First-principles data

When NbRuO4 (Cmmm, No. 65) is calculated with DFT-PBE, the longest Ru–X distance (X = first-shell neighbor) is 2.046 Å.
We ran DFT-PBE on Zn2SSe (P-4m2) and found that its me* is 0.13 mₑ.
We ran DFT-PBEsol on Sr3GaNbO7 (I4mm) (-1% biaxial strain in the (001) plane) and found that its lattice parameter along the a axis is 3.885 Å, its lattice parameter c is 21.18 Å, its ρ is 5.584 g/cm3, its mean NN distance is 2.082 Å, its shortest center-to-vertex distance in the Ga coordination polyhedron is 1.930 Å and its longest Ga–X distance (X = first-shell neighbor) is 1.958 Å.
When NiCo5Fe6 (Pmmm, No. 47) (+1.6% uniaxial strain along [010]) is calculated with vdW-DF-cx, the magnetization M is 2.17 μB per atom.
When AuYNa2Cl6 (Fm-3m, No. 225) (at 2 GPa) is calculated with DFT-HSE06, the calculated direct gap Eg,dir is 3.674 eV.
We ran DFT-PBE on SnRuPb2O6 (I4/m, No. 87) and found that its magnetization M is 0.20 μB per atom.
When Mn2LaBaSb4 (I4mm, No. 107) (+1.2% biaxial strain in the (110) plane) is calculated with DFT-PBE, the (110) out-of-plane strain is -0.620 %.
We ran DFT-PBE on Er12Mn5Pb (Immm) and found that its lattice parameter along the a axis is 9.385 Å, its lattice parameter b is 9.539 Å and its lattice parameter c is 9.847 Å.
When Bi4Pt (P4/nbm, No. 125) is calculated with WC (remark: doubtful), the DOS at EF is 0.463 states/eV per atom.
We ran PBE+D3(BJ) on ordered ReSe1.5Te0.5 (P3m1, No. 156) and found that its ρ is 9.983 g/cm3, its mean NN distance is 2.548 Å, its lattice parameter along the a axis is 3.318 Å, its lattice parameter c is 12.85 Å and its avg. NN distance at the Re site (6 neighbors) is 2.571 Å.
We ran DFT-HSE06 on Zr3Sr2BaO9 (P-3m1, No. 164) (on the lattice of BaSr2Ti3O9) and found that its calculated direct gap Eg,dir is 5.215 eV.
When PtIn2 (Fm-3m) is calculated with WC (remark: doubtful: it includes the strain energy of another functional's geometry), the formation energy per atom is -0.50 eV/atom.
We ran DFT-r2SCAN on ordered Mg0.75Cd0.25Se0.5Te0.5 (Pmmm, No. 47) and found that its me* is 0.17 mₑ.
When AgTi (Pm-3m, No. 221) is calculated with DFT (LDA), the magnetization M is 0.35 μB per atom.
When NbTiI8 (C2, No. 5) is calculated with DFT (LDA) (remark: doubtful: it includes the strain energy of another functional's geometry), the formation energy per atom is -0.99 eV/atom.
When FeSe (P4/nmm, No. 129) (+3% uniaxial strain along [110], other dimensions held) is calculated with rev-vdW-DF2 (remark: doubtful), the mean NN distance is 2.305 Å, the shortest center-to-vertex distance in the Se coordination polyhedron is 2.305 Å and the longest Se–X distance (X = first-shell neighbor) is 2.305 Å.
We ran DFT-PBEsol on L10 FePt (remark: not the ground state) and found that its lattice parameter along the a axis is 2.701 Å, its lattice parameter c is 3.651 Å, its ρ is 15.65 g/cm3, its mean NN distance is 2.642 Å, its shortest center-to-vertex distance in the Fe coordination polyhedron is 2.642 Å and its longest Fe–X distance (X = first-shell neighbor) is 2.701 Å. Experiment gives FePt (P4/mmm) a = 2.72, c = 3.72 Å (tetragonal, primitive tetragonal cell, X-ray powder diffraction). Experiment gives FePt (tetraferroplatinum, tetragonal, P4/mmm) a density of 15.16 g/cm³.
When HfWZr2Si4 (Pm, No. 6) is calculated with DFT (LDA), the avg. NN distance at the Hf site (7 neighbors) is 2.707 Å.
We ran SCAN on ordered ZnGa0.5Al1.5 (Pmmm, No. 47) (at 3 GPa) and found that its calculated band gap is 0.00 eV.
We ran DFT-PBE on SnHfSr2O6 (Fm-3m, No. 225) and found that its formation energy per atom is -2.80 eV/atom.
We ran DFT-PBEsol on CuPt-ordered InGaSb2 (R3m) and found that its energy relative to the C222 phase is -73.48 meV atom⁻¹.
When SeSnO4 (Cmmm, No. 65) is calculated with DFT-PBEsol, the me* is 0.43 mₑ.
When Sn4SiC3 (P3m1, No. 156) is calculated with rev-vdW-DF2, the formation energy per atom is 0.91 eV/atom.
We ran DFT-PBEsol on RuIr (R-3m) and found that its lattice parameter along the a axis is 2.684 Å, its lattice parameter c is 13.16 Å, its ρ is 17.80 g/cm3 and its mean NN distance is 2.684 Å.